DFT results

- dissociative attachment of a free electron to SO(OH) (gas phase, products S(OH)⁻ and O): CCSD(T)//ωB97X-D3(BJ) (remark: not checked against measurements) thermodynamic energy threshold E$_{thr}$ at 0 K 3.27 eV